Simulation summary

Task: estimate the r²SCAN result for Zn₄Ag₃Mg₂ in C2/m.
Answer: lightness in the CIE L*a*b* color space 91, a* 0.00, b* (CIELAB color) 2 and chroma C* 2

Q: What does r²SCAN give for Zr₅Ge₂Sb in I4/mcm?
A: The lightness in the CIE L*a*b* color space is 73, the a* is 0.00, the b* (CIELAB color) is 2 and the chroma C* is 2.

Q: What does r²SCAN give for NiYSi in I4₁md?
A: The lightness in the CIE L*a*b* color space is 81, the a* is -4, the b* (CIELAB color) is 19 and the chroma C* is 19.

Task: estimate the r²SCAN result for MgNi4B in P6/mmm.
Answer: lightness in the CIE L*a*b* color space 82, a* -1, b* (CIELAB color) 5 and chroma C* 5

Task: estimate the r²SCAN result for Ca2Au4Ga3Al in P-4m2.
Answer: lightness in the CIE L*a*b* color space 86, a* -6, b* (CIELAB color) 1 and chroma C* 6

Q: What does r²SCAN give for MoRh2Pt in Amm2?
A: The lightness in the CIE L*a*b* color space is 85, the a* is 0.00, the b* (CIELAB color) is -4 and the chroma C* is 4.

Q: What does r²SCAN give for Mg2Cu5Ga4 in Fmmm?
A: The lightness in the CIE L*a*b* color space is 87, the a* is 0.00, the b* (CIELAB color) is 5 and the chroma C* is 5.

Task: estimate the r²SCAN result for IrCo₂Pa in P4/mmm.
Answer: lightness in the CIE L*a*b* color space 78, a* -2, b* (CIELAB color) 0.00 and chroma C* 2